First-principles data

## quartz (silica) (P3₂21), pair made of a substitutional Sn impurity at the Si site and a substitutional Al impurity at the Si site, M_tot = 0 μ_B at q = -1, M_tot = 1 μ_B at q = -2
r2SCAN + one-dimensional multiphonon theory with HSE06 coupling results
remark: the same atoms are lower as another defect; the pair isn't bound at some charges; the carrier changes its orbital on the way; from an extrapolated curve; the repulsion is overstated; such values missed their lab check badly, and real capture can be far faster
electron capture cross section by direct multiphonon emission at 300 K for the defect in charge state -1: 2e-23 cm²

## beta-silicon nitride (P6₃/m), pair made of a substitutional C impurity at the Si site and a substitutional C impurity at the Si site, total spin moment of 1 μB in the +1 charge state and 0 μB in the 0 charge state, with a metastable structure in the +1 charge state
HSE06 + one-dimensional multiphonon theory results
remark: the pair isn't bound at some charges; such values missed their lab check badly, and real capture can be far faster
direct multiphonon-emission cross section for valence-band hole capture at 300 K, q = 0: 2.6e-14 cm²
direct multiphonon-emission cross section for valence-band hole capture at 150 K, q = 0: 3.8e-14 cm²
direct multiphonon-emission cross section for valence-band hole capture at 450 K, q = 0: 1.9e-14 cm²
C_p (300 K, direct multiphonon capture, defect charge q = 0 before capture): 3e-07 cm³/s
thermal activation energy of σ_p near 300 K, hole capture by the defect in charge state 0: -0.02 eV

## cubic Y2O3 (Ia-3), Si on Y's site, on the Y site with 6 O neighbours at a mean 2.28 Å, net spin 0 μB at charge +1 and 1 μB at charge 0
HISS + one-dimensional multiphonon theory with HSE06 coupling results
remark: one charge is never the lowest (negative U); the carrier changes its orbital on the way; from an extrapolated curve; near or past the s-wave limit, so it only shows fast capture; depends on where the coupling is taken; such values missed their lab check badly, and real capture can be far faster
electron capture cross section by direct multiphonon emission at 300 K for the defect in charge state +1: 4.2e-13 cm²

## HZO (HfZrO₄) (Pc), pair made of a vacancy on the O sublattice and a substitutional La impurity at the Zr site, O site, 1 Hf + 2 Zr neighbours at a mean 2.11 Å, net moment 1 μB at charge 0 and 0 μB at charge -1
HSE06 + one-dimensional multiphonon theory results
remark: such values missed their lab check badly, and real capture can be far faster
electron capture cross section by direct multiphonon emission at 300 K for the defect in charge state 0: 2e-15 cm²
electron capture cross section by direct multiphonon emission at 150 K for the defect in charge state 0: 2.5e-15 cm²
electron capture cross section by direct multiphonon emission at 450 K for the defect in charge state 0: 1.7e-15 cm²
C_n (300 K, direct multiphonon capture, defect charge q = 0 before capture): 1.7e-08 cm³/s
local Arrhenius activation energy of the electron-capture cross-section σ_n at about 300 K, trap charge 0 before capture: -0.01 eV

## gallium arsenide (GaAs), pair made of H at an interstitial site and Ga on the As site, M_tot = 0 μ_B at q = +1, M_tot = 1 μ_B at q = 0
r2SCAN + one-dimensional multiphonon theory with HSE06 coupling results
remark: the spin is unsure; such values missed their lab check badly, and real capture can be far faster
direct multiphonon-emission cross section for valence-band hole capture at 300 K, q = 0: 1.1e-14 cm²

## 4H-SiC (P63mc), Si on C's site next to a vacancy of C, on the quasi-cubic site of C and the quasi-cubic site of C, net spin 1 μB at charge -1 and 0 μB at charge -2
DD-r2SCAN + one-dimensional multiphonon theory with HSE06 coupling results
remark: the same atoms are lower as another defect; it has rearranged away from the named sites; the carrier changes its orbital on the way; one vibration describes it poorly; from an extrapolated curve; other routes probably dominate; such values missed their lab check badly, and real capture can be far faster
direct multiphonon-emission cross section for valence-band hole capture at 300 K, q = -2: 6.7e-22 cm²

## monoclinic zirconia (P2₁/c), substitutional Ba impurity at the Zr site, M_tot = 2 μ_B at q = +2, M_tot = 1 μ_B at q = +1
DD-r2SCAN + one-dimensional multiphonon theory with HSE06 coupling results
remark: the same atoms are lower as another defect; the host also self-traps holes; from an extrapolated curve; such values missed their lab check badly, and real capture can be far faster
direct multiphonon-emission cross section for valence-band hole capture at 300 K, q = +1: 1.5e-16 cm²

## monoclinic hafnium oxide (P2₁/c), Ni at an interstitial site, M_tot = 0 μ_B at q = +2, M_tot = 1 μ_B at q = +1
r2SCAN + one-dimensional multiphonon theory with HSE06 coupling results
remark: from an extrapolated curve; other routes probably dominate; depends on where the coupling is taken; such values missed their lab check badly, and real capture can be far faster
electron capture cross section by direct multiphonon emission at 300 K for the defect in charge state +2: 1.9e-21 cm²